r2SCAN with semicore states predicts that an O atom (bonded to 4 In at 2.06 to 2.64 Å) in amorphous InGaZnO4 of low density (5.24 g/cm³) (defect-free, quenched sample 3) (remark: such values missed their lab check; a learned potential made the glass) has a quadrupole coupling C_Q of ¹⁷O of 2.59 MHz.